DFT results

| Crystal | Case | Theory | Highest normal-mode frequency (harmonic) [cm⁻¹] |
|---|---|---|---|
| aqueous [Zn(C2H3N)(H2O)5]²⁺ | octahedral, singlet, ligand bound by 1 N; ligand, in any protonation state: acetonitrile | B3LYP-D4/C-PCM with no outer waters | 3825 |
| [CoF3(OH)]²⁻ in aqueous solution | tetrahedral, quartet | B3LYP-D4/C-PCM with no outer waters | 3804 |
| [Sn(H3SiO4)(OH)3(H2O)2] in water | distorted octahedral, singlet, ligand bound by 1 O, protonated at O ×3; ligand, in any protonation state: silicate | B3LYP-D4/C-PCM with no outer waters | 3814 |
| [WO2(C9H6NO)(OH)(H2O)] in water | distorted octahedral, singlet, ligand bound by 1 phenolic O and 1 ring N; ligand, in any protonation state: 8-hydroxyquinolinate | B3LYP-D4/C-PCM with no outer waters | 3821 |
| aqueous [FeF4]²⁻ | distorted tetrahedral, quintet | B3LYP-D4/C-PCM with no outer waters | 422 |
| C2H4O3(aq) | singlet, protonated at alcohol O and carboxyl O; ligand, in any protonation state: glycolate | B3LYP-D4/C-PCM with no outer waters | 3784 |
| [Ni(NH2OH)3(H2O)3]2+ cation in aqueous media | octahedral, triplet, ligand bound by 3 amine N, protonated at O on N ×3; ligand, in any protonation state: hydroxylamine | B3LYP-D4/C-PCM with no outer waters | 3823 |
| [LaCl(H2O)7]2+ cation in aqueous media | square antiprismatic, singlet | B3LYP-D4/C-PCM with no outer waters | 3842 |